First-principles data

Crystal  Symmetry  Method  Result
B$_2$CPmPt$_2$  I4/mmm  r2SCAN with the coupling to phonons  linear specific heat coefficient at the r2SCAN level 10.04 mJ/(mol K²)
GaMo$_2$O$_8$Re  Cm  r2SCAN  shear elastic modulus 117 GPa; Young's modulus E 295 GPa
CaN$_3$TiZr  P3m1  r2SCAN+rVV10, from the optical spectrum  intraband plasma energy ħω_p 3.88 eV
F$_6$SnTi  R$\bar{3}$  r2SCAN  formation energy -3.17 eV/atom